crystal, system, method, remark, result
rutile cell of 8 TiO2 formula units in which 1 Dy and 1 Ta occupy Ti sites, "stress-free monoclinic cell (Cm), most stable ordering examined, axes of the rutile prototype with a ≤ b, constant-strain values for one domain at 0 K", DFT-LDA, "the same calculation in r2SCAN+rVV10 missed its lab check; the cell is polar, so this may be a frozen ferroelectric's response; its symmetry isn't settled; undoped rutile TiO2 comes out much too soft", "large-signal ε_r (E ∥ b, ±1 MV/cm) 108; induced polarization along b at 1 MV/cm (stiffer sense) 9.49 μC/cm²; stored energy density at 1 MV/cm along the b axis for the stiffer field polarity 4.59 J/cm³; induced polarization ΔP at E = 1 MV/cm in the more polarizable sense of b 9.54 μC/cm²; stored energy density at 1 MV/cm along the b axis for the softer field polarity 4.67 J/cm³"
gas-phase reaction Si(OCH3)3(CH2CH2CH3) + Si(OH)(NH2)3 → Si(NH2)3(OSi(OCH3)2(CH2CH2CH3)) + CH3OH, second reactant: a molecular model of a silanol on nitride; surface modeled: silicon nitride, ωB97X-D3(BJ), -, length of the reacting Si–O bond in the first reactant 1.64 angstrom; Mayer's bond order for the reacting silicon-oxygen bond in the first-listed reactant 1.21; Hirshfeld atomic charge on silicon in reactant 1 0.51 e; separation between the H and O atoms of the second reactant's reacting bond 0.96 angstrom; BO_Mayer(H–O) of the reacting bond in reactant 2 0.94
m-hafnium(IV) oxide, "substitutional bromine impurity at the oxygen site, O site type: 3 × Hf at mean 2.08 Å, spin polarization 0 μB at q = +1 and 1 μB at q = 0", HSE06 hybrid DFT, -, transition level ε(1+/0) measured from the VBM 5.24 eV; transition level ε(1+/0) measured down from the CBM 0.48 eV
reaction Al(dmap)Cl2* → AlCl2* + dmap* on Al/Ni-terminated NiAl(110), dmap: 1-dimethylamino-2-propoxide, r2SCAN+rVV10//rev-vdW-DF2, the same calculation in rev-vdW-DF2 missed its lab check; DFT didn't follow the whole path, E_TS − E(gas-phase reactant) -0.59 eV